{"compound": "ZnTe (F-43m) with I on 1.56% of the Te sites (2.8×10²⁰ cm⁻³)", "system": "periodic array of neutral dopants, at the undoped r2SCAN+rVV10 lattice, no spin-orbit coupling", "method": "r2SCAN", "remark": "not checked against measurements", "height of the L valley above the bottom of the conduction band in the pure host [eV]": 0.355, "L-valley energy relative to the conduction band edge (doped minus undoped) [eV]": 0.005}
{"compound": "the reaction SiF3CH3* → CH3* + SiF3* on Ni/Si-terminated NiSi(010) (axes b < a < c)", "method": "harmonic transition-state theory on RPBE//rev-vdW-DF2", "remark": "only an estimate, as no saddle converged", "log₁₀(k_−1/s⁻¹), reverse step, per site with θ = 1 for each reacting adsorbate, T = 300 °C": -3.6, "log10 γ at 300 °C, γ = reaction probability per gas-surface collision": -18.7}
{"compound": "rutile tin dioxide", "space_group": "P4_2/mnm, #136", "system": "nitrogen at the oxygen position, M_tot = 0 μ_B at q = +5, M_tot = 1 μ_B at q = +4", "method": "r2SCAN + one-dimensional multiphonon theory with HSE06 coupling", "remark": "it has rearranged away from the named sites; the same atoms are lower as another defect; an unsure charge correction; one charge would lose its carrier to a band; the carrier changes its orbital on the way; from an extrapolated curve; other routes probably dominate; such values missed their lab check badly, and real capture can be far faster", "direct nonradiative multiphonon electron capture cross section at T = 300 K, initial charge state +5 [cm²]": 5.5e-17}
{"compound": "clean Mo(110)", "system": "Hf atom (bonded to 4 O, and to Mo of the surface) of intact adsorbed Hf(OiPr)4, areal coverage of 0.65 per square nanometer", "method": "r2SCAN ΔSCF on r2SCAN+rVV10 geometries", "remark": "not checked against measurements; less sure for a transition metal in a compound", "core-level Hf 4f7/2 binding-energy shift (relative to Hf bonded to 4 O in gaseous Hf(OiPr)4, after adding the adsorbate-free surface's work function) [eV]": -1.27, "initial-state part of the Hf 4f7/2 shift (relative to Hf bonded to 4 O in gaseous Hf(OiPr)4, after adding the adsorbate-free surface's work function) [eV]": 1.59, "final-state (screening) part of the Hf 4f7/2 shift (relative to Hf bonded to 4 O in gaseous Hf(OiPr)4, after adding the adsorbate-free surface's work function) [eV]": -2.86}
{"compound": "bixbyite indium oxide", "space_group": "Ia-3, #206", "system": "magnesium at the indium position neighboring a vacancy on the indium sublattice, most stable geometry for each charge state", "method": "DD-r2SCAN", "remark": "not checked against measurements", "E(0/1−) - E_VBM [eV]": 1.97, "pressure coefficient of ε(0/-1) − E_V [meV/GPa]": -13, "∂(E_CBM − ε(0/-1))/∂P [meV/GPa]": 49}
{"compound": "reaction MoH2Cp2* → MoH2(cyclo[CCHCHCHCH])(Cp)* + H* on Si-terminated tetragonal MoSi2(112) precovered with 4.8 CH3 per nm²", "system": "slab cell with a surface area of 1.65 nm²", "method": "r2SCAN+rVV10//rev-vdW-DF2", "remark": "the same calculation in rev-vdW-DF2 missed its lab check on clean surfaces' barriers; it binds differently on the clean surface", "change in transition-state energy from the clean surface, with both energies relative to the gas [eV]": 1.26}
{"compound": "4H-silicon carbide", "space_group": "P6_3mc, #186", "system": "beryllium at the carbon position, 4H polytype, charge +3, spin 1/2, on the quasi-cubic site of C, about C1 symmetry, nucleus: C with 4 Si at 1.84 to 1.90 Å, 3.64 Å from the atom with the most spin", "method": "PBEsol on HSE06 geometries", "¹³C Fermi contact term a [MHz]": 13.8, "axial component b of the carbon-13 hyperfine tensor (A∥ = a + 2b) [MHz]": 2.63, "spin density integrated over the atom's Voronoi cell [electrons]": 0.027}
{"compound": "silicon", "space_group": "Fd-3m, #227", "system": "Ti_Si at a 60-degree perfect dislocation, Burgers vector 1/2⟨110⟩, line along ⟨110⟩, glide plane (111), core structure: glide set, with a 5/7 ring and its core atoms paired along the line, one defect per 15.4 Å of line", "method": "r2SCAN", "distance between titanium and its closest atom in the bulk, charge 0 [Å]": 2.50, "Löwdin charge of Ti in the bulk, charge state 0 [e]": 0.92, "relaxation volume Ω_rel in the bulk for charge state 0 [Å3]": 9.2}
{"compound": "homogeneous gas reaction in which Al(CH3)2Cl and TiCl4 swap ligands to yield Al(CH3)Cl2 and Ti(CH3)Cl3", "method": "PBE0-D3(BJ)//ωB97X-D3(BJ)", "remark": "not checked against measurements; the saddle lies below the separated products; part of the path wasn't followed, so the barrier may be higher", "relative enthalpy ΔH of the singlet TS at 298 K (separated reactants as zero) [kJ mol⁻¹]": -2.5}
{"compound": "aqueous [Ru(C2H4NO2)2(OH)(H2O)]", "system": "octahedral, doublet, ligand bound by 2 amine N and 2 carboxyl O; ligand, in any protonation state: glycinate", "method": "B3LYP-D4/C-PCM with 12 explicit outer waters", "average distance from ruthenium to the coordinated carboxyl oxygen [Å]": 2.042, "⟨r(Ru–N_amine)⟩ [Å]": 2.118, "Ru–O(H) bond length (avg.) [Å]": 1.983, "average Ru–OH₂ bond length [Å]": 2.077, "no. of H-bonds donated to outer H₂O": 6, "number of H-bonds accepted by the solute from the outer waters": 4}
{"compound": "amorphous In-Zn-O with In:Zn = 1:3", "system": "O atom (neighbours Zn at 1.86 Å (which has 4 O), Zn at 1.91 Å (5 O), In at 2.04 Å (5 O); H at 2.17 Å; 2.16 Å from the defect) at an O vacancy with one H 2.5 Å away (charge -1; as H on metal; the missing O was bonded to 1 In and 3 Zn; the metals nearest to the vacant site are Zn at 1.5 Å, Zn at 1.7 Å, In at 2.1 Å, Zn at 2.1 Å and Zn at 3.1 Å)", "method": "HSE06 on r2SCAN geometries", "remark": "such values missed their lab check; a learned potential made the glass; it may ionize in a larger cell; metals trap two of the electrons, and in HSE06 such forms are almost never as stable as charge +1", "oxygen-17 quadrupolar coupling C_Q [MHz]": 4.68, "EFG asymmetry parameter η": 0.35}
{"compound": "CuAu-I ordered As2GaIn", "system": "silver at the gallium position, ordered phase of the alloy, minimum-energy defect configuration at each q", "method": "HSE06", "remark": "not checked against measurements", "relaxation volume (charge state -1, electron reservoir at the VBM) [Å3]": 5.6, "relaxation volume in charge state -1 with the Fermi level at the conduction band minimum [Å3]": -11.0, "rate of change of the formation energy with equibiaxial tensile strain in (001), charge -1, Fermi level at the top of the valence band [meV/%]": -58, "uniaxial-stress strain coefficient of the formation energy along [100], indexed in the tetragonal cell, tensile strain positive, q = -1, Fermi energy at the valence-band edge [meV/%]": -28}